{"compound": "Y2ZrP3", "space_group": "I4/mmm", "method": "vdW-DF3-opt1", "electronic density of states near the Fermi level (within about 0.2 eV) [states/eV per atom]": 0.272}
{"compound": "ErTl", "space_group": "Pm-3m", "method": "HISS", "electronic density of states near the Fermi level (within about 0.2 eV) [states/eV per atom]": 0.475, "spin polarisation in the vicinity of the Fermi level [%]": 3.83, "maximum spin magnetic moment on a single atom [μ_B]": 3.134}
{"compound": "MgLaCu(10-10) slab", "space_group": "P-62m", "system": "13.2 Å film", "method": "HSE06", "electronic density of states near the Fermi level (within about 0.2 eV) [states/eV per atom]": 0.846}
{"compound": "Ag8Zn2Ga(110) slab", "space_group": "C2/m", "system": "7.8 Å film", "method": "HSE06", "electronic density of states near the Fermi level (within about 0.2 eV) [states/eV per atom]": 0.242}
{"compound": "La2Pt2In(100) slab", "space_group": "P4/mbm", "system": "11.8 Å film", "method": "HSE06", "remark": "doubtful", "electronic density of states near the Fermi level (within about 0.2 eV) [states/eV per atom]": 0.441}
{"compound": "Ta5Pd", "space_group": "P4/mmm", "system": "(110) surface, 4.6 Å film", "method": "r2SCAN", "electronic density of states near the Fermi level (within about 0.2 eV) [states/eV per atom]": 1.173}
{"compound": "YZrZn2", "system": "thin film exposing the (110) face, about 7 Å thick (on the ordered crystal's own axes), with La for the outermost Y", "method": "r2SCAN", "electronic density of states near the Fermi level (within about 0.2 eV) [states/eV per atom]": 0.952}
{"compound": "Hf4FeGa(110) slab", "space_group": "P4/mcc", "system": "9.0 Å film", "method": "HSE06", "electronic density of states near the Fermi level (within about 0.2 eV) [states/eV per atom]": 0.518}
{"compound": "BaIr4Ge6", "space_group": "I-42m", "system": "(001) surface, 9.0 Å film", "method": "r²SCAN+rVV10+SOC", "electronic density of states near the Fermi level (within about 0.2 eV) [states/eV per atom]": 0.404}
{"compound": "SrPtGa(11-20) slab", "space_group": "P-6m2", "system": "6.5 Å film", "method": "r2SCAN", "remark": "doubtful", "electronic density of states near the Fermi level (within about 0.2 eV) [states/eV per atom]": 0.535}
{"compound": "SnZn2Sb2(100) slab", "space_group": "I4cm", "system": "16.6 Å film", "method": "BLYP", "electronic density of states near the Fermi level (within about 0.2 eV) [states/eV per atom]": 0.266}
{"compound": "Zr3O(11-20) slab", "space_group": "P6_322", "system": "14.0 Å film", "method": "PBEsol", "electronic density of states near the Fermi level (within about 0.2 eV) [states/eV per atom]": 0.841}
{"compound": "TiAu2Cu(110) slab", "space_group": "P4/mmm", "system": "6.3 Å film", "method": "BEEF-vdW", "electronic density of states near the Fermi level (within about 0.2 eV) [states/eV per atom]": 0.656, "spin polarisation in the vicinity of the Fermi level [%]": 34.85, "maximum spin magnetic moment on a single atom [μ_B]": 0.792}
{"compound": "PtPdSi2(010) slab", "space_group": "P2_1/m", "system": "5.3 Å film", "method": "r2SCAN", "electronic density of states near the Fermi level (within about 0.2 eV) [states/eV per atom]": 0.390}
{"compound": "Zr2PtGe2(100) slab", "space_group": "P4/mbm", "system": "9.8 Å film", "method": "HSE06", "electronic density of states near the Fermi level (within about 0.2 eV) [states/eV per atom]": 0.399}
{"compound": "Fe10Si", "system": "thin film exposing the (100) face, about 10 Å thick, with Ru for the outermost Fe", "method": "r2SCAN", "electronic density of states near the Fermi level (within about 0.2 eV) [states/eV per atom]": 0.625, "spin polarisation in the vicinity of the Fermi level [%]": -32.54, "maximum spin magnetic moment on a single atom [μ_B]": 3.027}
{"compound": "Ca4PtAu(101) slab", "space_group": "P4/mmm", "system": "8.1 Å film", "method": "vdW-DF-C09", "electronic density of states near the Fermi level (within about 0.2 eV) [states/eV per atom]": 0.465}
{"compound": "MnCo4Ge6", "space_group": "I-42m", "system": "(001) surface, 4.3 Å film", "method": "PBEsol+SOC", "electronic density of states near the Fermi level (within about 0.2 eV) [states/eV per atom]": 0.822, "maximum spin magnetic moment on a single atom [μ_B]": 3.979, "maximum absolute site-resolved orbital moment m_orb [μ_B]": 0.035}
{"compound": "TaFeRhZn", "space_group": "F-43m", "method": "PBEsol", "electronic density of states near the Fermi level (within about 0.2 eV) [states/eV per atom]": 0.185, "average vF [10⁵ m/s]": 3.052, "shear modulus (VRH average) [GPa]": 103.2, "polycrystalline Young's modulus (Hill) [GPa]": 270.9, "elastic constant C11 [GPa]": 343.0, "elastic constant C12 [GPa]": 188.8}
{"compound": "PtNi2Cu3(010) slab", "space_group": "Cm", "system": "7.8 Å film", "method": "PBEsol", "electronic density of states near the Fermi level (within about 0.2 eV) [states/eV per atom]": 1.046, "spin polarisation in the vicinity of the Fermi level [%]": -51.18, "maximum spin magnetic moment on a single atom [μ_B]": 0.661}
{"compound": "SmTlSe2", "space_group": "R-3m", "method": "PBEsol", "electronic density of states near the Fermi level (within about 0.2 eV) [states/eV per atom]": 2.371, "average vF [10⁵ m/s]": 0.659, "spin polarisation in the vicinity of the Fermi level [%]": 94.59, "maximum spin magnetic moment on a single atom [μ_B]": 5.340}
{"compound": "Fe5Ir(100) slab", "space_group": "Cmmm", "system": "6.1 Å film", "method": "PBEsol", "electronic density of states near the Fermi level (within about 0.2 eV) [states/eV per atom]": 1.153, "spin polarisation in the vicinity of the Fermi level [%]": -10.82, "maximum spin magnetic moment on a single atom [μ_B]": 2.730}
{"compound": "Sc4RuCo(100) slab", "space_group": "I422", "system": "6.3 Å film", "method": "HSE06", "electronic density of states near the Fermi level (within about 0.2 eV) [states/eV per atom]": 0.670}
{"compound": "HfTi2AlN", "space_group": "Cmcm", "system": "(110) surface, 8.9 Å film", "method": "SG4", "electronic density of states near the Fermi level (within about 0.2 eV) [states/eV per atom]": 0.948}